Calculated properties

magnesium ruthenium oxide Mg₂RuO₄ in P4₁22, tetragonal; r2SCAN; average volume per atom 10.8 Å3/atom
K2Se2 in P-62m; r2SCAN; magnetic moment 0.00 μB per atom